DFT results

gas-phase metathesis reaction Ni(C5H7O2)2 + SiCl$_4$ ⟶ Ni(C5H7O2)Cl + SiCl$_3$OC(CH$_3$)(CHC(CH$_3$)(O)), acac: acetylacetonate
functional: ωB97M-V//ωB97X-D3(BJ)
remark: not checked against measurements; a ground state's spin is unsure
heat of reaction ΔH at 298 K: 46.1 kJ mol⁻¹
free enthalpy of reaction Δ$_r$G at 100 °C and 1 bar: 38.7 kJ mol⁻¹
free enthalpy of reaction Δ$_r$G at 200 °C and 1 bar: 37.0 kJ mol⁻¹
free enthalpy of reaction Δ$_r$G at 300 °C and 1 bar: 35.4 kJ mol⁻¹
free enthalpy of reaction Δ$_r$G at 400 °C and 1 bar: 33.8 kJ mol⁻¹

monoclinic zirconium oxide (P2$_1$/c, no. 14), nitrogen substitutional on oxygen ($\mathrm{N_{O}}$), on the O site with 3 Zr neighbours at a mean 2.09 Å, net spin 0 μB at charge +5 and 1 μB at charge +4
functional: HISS
remark: it has rearranged away from the named sites; an unsure charge correction
mass-weighted lattice relaxation ΔQ between the +5 and +4 charge states: 2.28 amu^½ Å
max. atomic displacement, +5/+4: 0.24 angstrom

zirconium mononitride (Fm$\bar{3}$m, no. 225), bound B–vacancy pair, with the vacancy on the N site,
functional: RPBE on rescaled r2SCAN geometries
remark: not checked against measurements
log10 of the vacancy concentration per host atom required to trap 50% of the B at 100 °C: -57.8
log10 of the vacancy concentration per host atom required to trap 50% of the B at 400 °C: -31.8
log10 of the vacancy concentration per host atom required to trap 50% of the B at 800 °C: -19.7

amorphous In-Zn oxide (In:Zn = 1:2), O atom (bonded to 2 In and 1 Zn at 1.93 to 2.22 Å), defect-free, quenched sample 5
functional: r2SCAN meta-GGA
remark: such values missed their lab check; a learned potential made the glass
¹⁷O quadrupole coupling constant (C_Q): 5.54 MHz
EFG asymmetry parameter η: 0.30

Al$_3$Ni$_2$ (P$\bar{3}$m1, no. 164), potassium substitutional on aluminum ($\mathrm{K_{Al}}$), the lowest of the inequivalent sites, rich limits set by the pure elements or spontaneous vacancies, ignoring other compounds
functional: r2SCAN meta-GGA
remark: not checked against measurements
heat of solution of bulk potassium at the Ni-rich limit: 4.39 eV
heat of solution of bulk potassium at the Al-rich limit: 5.45 eV

amorphous phase of In-Ga-Zn-O with 1:2:1 cation stoichiometry, In atom (neighbours O at 2.16, 2.20, 2.22, 2.23 and 2.26 Å; H at 2.34 Å; nearest metal Zn at 3.14 Å; 1.89 Å from the defect) at an O vacancy holding one H (charge 0; as H on metal; the missing O was bonded to 1 In, 2 Ga and 1 Zn; nearest metals Ga at 1.8 Å, In at 1.9 Å, Zn at 2.6 Å, Ga at 2.6 Å and In at 3.6 Å)
functional: r2SCAN meta-GGA
remark: a learned potential made the glass; this form is never the stable one in HSE06
s-orbital spin population in the atom's PAW sphere: 0.036 electrons
spin-up minus spin-down p occupancy of the atom's PAW sphere: 0.034 electrons
d-projected spin population within the atomic PAW sphere: 0.012 electrons

clean α-Al$_2$O$_3$(0001) slab, surface Al atom (bonded to 3 O, and to C of the adsorbate; 0.3 Å above the adsorbate-free surface's top heavy atom) beside intact adsorbed CF2, coverage 0.73 per nm²
functional: r2SCAN on r2SCAN+rVV10 geometries
remark: at best metastable, as a reacted form is lower
initial-state Bader charge of Al (no core hole): 2.45 e
q$_{Bader}$(Al) with the core hole (hole charge included): 2.89 e

ruthenium aluminide (Pm$\bar{3}$m, no. 221), antimony substitutional on ruthenium ($\mathrm{Sb_{Ru}}$), rich limits set by the pure elements or spontaneous vacancies, ignoring other compounds
functional: PBEsol on r2SCAN geometries
remark: not checked against measurements; may not be converged with the cell's size
heat of solution of bulk antimony at the Ru-rich limit: 1.50 eV
heat of solution of bulk antimony at the Al-rich limit: 0.24 eV

an antiparallel bilayer of GaSe-type AlSe on HfSe2 in AbC AccA stacking, sites lettered from the bottom, anions in capitals, strained to a common lattice
functional: rev-vdW-DF2
remark: not checked against measurements
absolute VBM position (referenced to the vacuum above): -5.625 eV
conduction band edge with respect to the vacuum level above the slab: -5.101 eV

gaseous Ru(Me-amd)2(C2H5)I(CO), Me-amd: N,N'-dimethylacetamidinate
functional: ωB97X-D3(BJ)
μ$_{tot}$: 5.63 D

α-cristobalite SiO$_2$(101) slab bearing 4.9 single silanols (≡Si-OH) per square nanometer of surface, band of the antisymmetric C-H stretch of CH3 bonded to C (the higher in wavenumber of 2 such; one mode per cell) at the reacting site after the step O-MoCl4* + BEt3 → O-MoEtCl3* + BEt2Cl (earlier: MoCl5 binds at O-H and loses Cl as HCl), 1.6 nm² cell
functional: r2SCAN+rVV10
remark: the product may have lower forms
average length of the bonds undergoing the stretching vibration: 1.095 angstrom
bond-parallel Cartesian force constant k$_∥$ between the two bonded atoms: 29.4 eV/Å²

wurtzite ZnO(0001) with a bridging hydroxyl coverage of 5.6 OH/nm², reaction O-ZnEt* + O → O-ZnO* + Et (ligand's substitution by a radical; following O-H* + ZnEt2 → O-ZnEt* + C2H6; the grafted Zn is bonded to one O and one OH of the surface), 1.08 nm² cell
functional: r2SCAN+rVV10
remark: not checked against measurements; other bonds change too; the polar slab has an unscreened field
reaction energy ΔE, separated reactants → separated products: -1.46 eV